{"compound": "SnGe3Se2Te2", "space_group": "Cm", "method": "PBEsol", "remark": "doubtful", "average electron effective mass [m₀]": 0.36}
{"compound": "Na3BaSr2P3", "space_group": "Amm2", "method": "PBE", "average electron effective mass [m₀]": 0.16}
{"compound": "Ge2SSe", "space_group": "P21/m", "method": "LDA", "average electron effective mass [m₀]": 0.24}
{"compound": "scandium aluminate", "space_group": "R3c", "method": "PBE", "remark": "doubtful", "average electron effective mass [m₀]": 2.70}
{"compound": "InS", "space_group": "P63/mmc", "system": "sheet, 2 layers", "method": "PBE+D3(BJ)", "average electron effective mass [m₀]": 0.22}
{"compound": "MgCd4Se5", "space_group": "I-4m2", "method": "PBE+D3(BJ)", "average electron effective mass [m₀]": 0.10}
{"compound": "Ga4AlP2As3", "space_group": "R3m", "method": "r²SCAN", "remark": "doubtful", "average electron effective mass [m₀]": 0.13}
{"compound": "Cu6Br5Cl", "space_group": "P31m", "method": "PBE", "average electron effective mass [m₀]": 0.15}
{"compound": "WMoTe4", "space_group": "Cm", "method": "PBE+D3(BJ)", "remark": "doubtful", "average electron effective mass [m₀]": 0.45}
{"compound": "LiAgI2O6", "space_group": "P3", "method": "WC", "average electron effective mass [m₀]": 1.13}
{"compound": "Zn2GeSnN4", "space_group": "Pc", "method": "PBE", "average electron effective mass [m₀]": 0.09}
{"compound": "α-germanium monoselenide", "system": "isolated sheet, 1L", "method": "rVV10", "average electron effective mass [m₀]": 0.20}
{"compound": "VNbO5", "space_group": "P2/m", "method": "revPBE", "average electron effective mass [m₀]": 1.17}
{"compound": "Be3Zn3Se3TeS2", "space_group": "P31m", "method": "PBEsol", "average electron effective mass [m₀]": 0.45}
{"compound": "Sn2SiGeO8", "space_group": "Immm", "method": "PBEsol", "average electron effective mass [m₀]": 0.23}
{"compound": "NaAg3C2O6", "space_group": "P-3m1", "method": "PBE", "average electron effective mass [m₀]": 0.49}
{"compound": "MgHgS2", "space_group": "R3m", "method": "PBE", "average electron effective mass [m₀]": 0.11}
{"compound": "Al2Ga4PN5", "space_group": "P1", "method": "PBEsol", "average electron effective mass [m₀]": 0.18}
{"compound": "Cs2AgVO4", "space_group": "Cmc21", "method": "r²SCAN+rVV10", "average electron effective mass [m₀]": 0.62}
{"compound": "Sc9AlIn2N12", "space_group": "C2/m", "method": "PBEsol", "remark": "doubtful", "average electron effective mass [m₀]": 0.38}
{"compound": "Al2B4P5N", "space_group": "Cm", "method": "PBE", "average electron effective mass [m₀]": 0.39}
{"compound": "Na2TaNbO6", "space_group": "P4/m", "method": "PBEsol", "average electron effective mass [m₀]": 0.41}
{"compound": "W2Mo2Te3SSe4", "space_group": "Pm", "method": "r²SCAN+D3(BJ)", "average electron effective mass [m₀]": 0.63}
{"compound": "Ta2MoO8", "system": "sheet", "method": "r²SCAN", "average electron effective mass [m₀]": 1.19}